Simulation summary

formula & space group & system & theory & remark & result \\
\hline
gaseous Rh(C5Me5)(cod) & - & name: (1,5-cyclooctadiene)(pentamethylcyclopentadienyl)rhodium & G0W0@ωB97X-D3(BJ)//ωB97X-D3(BJ) & not checked against measurements & binding energy of occupied level 25 (counted from the highest, with levels of like energy grouped) 17.6 eV; binding energy of occupied level 26 (counted from the highest, with levels of like energy grouped) 19.0 eV; binding energy of occupied level 27 (counted from the highest, with levels of like energy grouped) 19.9 eV; binding energy of occupied level 28 (counted from the highest, with levels of like energy grouped) 20.9 eV; binding energy of occupied level 29 (counted from the highest, with levels of like energy grouped) 21.5 eV; binding energy of occupied level 30 (counted from the highest, with levels of like energy grouped) 22.7 eV \\
Mo & Im$\bar{3}$m & Al_Mo-H_i pair, separated by 2.83 Å, 2 host atoms adjacent to both, 4 Mo around H, 108-site supercell & r2SCAN & - & shortest H-Mo distance 1.83 Å \\
monoclinic Ga$_2$O$_3$ & - & K at the Ga position, charge -1, spin 1/2, on the Ga site with 6 O at a mean 2.00 Å, about C1 symmetry, nucleus: Ga with 4 O at 1.83 to 1.85 Å, 2.91 Å from the atom with the most spin & HSE06 & this charge is never the stable one; the isotropic part lacks core polarization & isotropic ⁶⁹Ga hyperfine coupling a -13.5 MHz; axial ⁶⁹Ga hyperfine coupling b (A∥ = a + 2b) 0.43 MHz \\
sandwich of non-crystalline Al$_2$O$_3$ between molybdenum (110) slabs enriched in oxygen by 6.2 atoms per nm² & - & added Ti atom (bonded to 4 O at 1.87 to 2.00 Å and 2 Mo at 3.02 to 3.37 Å; 2.3 Å into the amorphous Al2O3 from the electrode's outer plane) at Ti on Al's site (2.3 Å into the amorphous Al2O3 from the electrode's outer plane) in a stack & r2SCAN & one small model of the interface; the stack has a lower, rebuilt form; includes a wider rearrangement of the stack; atoms move off their sites & Bader charge of Ti (ground state) 1.94 e; gain of electrons on the atom with a core hole (in the bands within about 1 eV of the Fermi level) 1.18 \\
free-standing ($\bar{1}$11) slab of monoclinic (P21/c) ZrO$_2$ with 6 cation layers & - & 2 H$_2$O adsorbed on each face and 1 Sr for Zr with 1 V_O, all per 44 Å² cell, dopants in the first cation plane at a face & LDA on r²SCAN+rVV10 geometries & not checked against measurements; includes a lasting rearrangement of the host & solution energy (taking up rock-salt SrO and giving off monoclinic ZrO2) -0.639 eV per Sr \\
Ge(100)-2×1 fully covered by Cl-Ge-Ge-Cl dimers & - & recoil ejection of GeCl from the surface, kick 50° from the outward normal at a random open azimuth to the whole GeCl group, which has 3 Ge-Ge bonds to the surface and whose Ge lies 2.03 Å below the highest atom, 1.28 nm² cell at 0 K & HSE06 on r²SCAN geometries & the same calculation in r2SCAN missed its lab check on differences between elements' cohesive energies & frozen-atom removal energy (to take neutral GeCl far away with every atom frozen) 4.87 eV \\
amorphous indium gallium oxide with an atomic In:Ga ratio of 1:5 & - & O atom (bonded to 1 In and 2 Ga; 3.80 Å from the defect) at interstitial H (charge +1; as a hydroxyl; nearest metals Ga at 2.5 Å, Ga at 2.6 Å, In at 2.8 Å, Ga at 2.8 Å and Ga at 2.8 Å) & LAK on r²SCAN geometries & such values missed their lab check; a learned potential made the glass; includes a lasting rearrangement of the glass & quadrupole coupling C_Q of ¹⁷O 4.78 MHz \\
MoCl$_5$(ads) on Mo$_3$Si(110) (Si-term., 5.9 CH$_3$/nm² preadsorbed) & - & cell cross-section 1.35 nm^2 & r²SCAN+rVV10//rev-vdW-DF2 & the same calculation in rev-vdW-DF2 missed its lab check on clean surfaces; the layer rearranges into a higher form than its reference, and a lower one may exist; it may split as it lands & change in adsorption energy from the clean surface (positive if weaker) 1.19 eV \\